Simulation summary

Zn2STe in R3m (+2.25% uniaxial strain along [0001]) was studied in GGA-PBE, where its atomic volume equals 24.9 Å³ per atom.